Computed values

1. Ge₃NdNi in No. 65: DFT (r2SCAN) r²SCAN adhesion energy per unit area on ruthenium (0001) 2.49 J m⁻², specific interfacial energy in contact with ruthenium (0001) using the r2SCAN functional 1.64 J m⁻², ratio of work of adhesion to work of cohesion for the interface with Ru(0001) (DFT-r2SCAN) 0.442
2. Co₄Si₇Ta₄ in No. 139: DFT (r2SCAN) r²SCAN adhesion energy per unit area on ruthenium (0001) 4.47 J m⁻², ratio of work of adhesion to work of cohesion for the interface with Ru(0001) (DFT-r2SCAN) 0.794
3. ZrNb7 in R-3m: DFT (r2SCAN) r²SCAN adhesion energy per unit area on ruthenium (0001) 4.74 J m⁻², specific interfacial energy in contact with ruthenium (0001) using the r2SCAN functional 0.13 J m⁻², ratio of work of adhesion to work of cohesion for the interface with Ru(0001) (DFT-r2SCAN) 0.843
4. Cu₂ZnZr in No. 225, partner: Ru(0001), face: (1 1 0): DFT (r2SCAN) r²SCAN adhesion energy per unit area on ruthenium (0001) 4.03 J m⁻²
5. B₃C₂Nb₄ in No. 63: DFT (r2SCAN) r²SCAN adhesion energy per unit area on ruthenium (0001) 2.52 J m⁻², specific interfacial energy in contact with ruthenium (0001) using the r2SCAN functional 1.86 J m⁻², ratio of work of adhesion to work of cohesion for the interface with Ru(0001) (DFT-r2SCAN) 0.448
6. AgHfNb in No. 129, partner: Ru(0001), face: (1 1 0): DFT (r2SCAN) r²SCAN adhesion energy per unit area on ruthenium (0001) 4.01 J m⁻², ratio of work of adhesion to work of cohesion for the interface with Ru(0001) (DFT-r2SCAN) 0.712, specific interfacial energy in contact with ruthenium (0001) using the r2SCAN functional 0.63 J m⁻²
7. CoZnZr in No. 63: DFT (r2SCAN) r²SCAN adhesion energy per unit area on ruthenium (0001) 3.89 J m⁻², ratio of work of adhesion to work of cohesion for the interface with Ru(0001) (DFT-r2SCAN) 0.69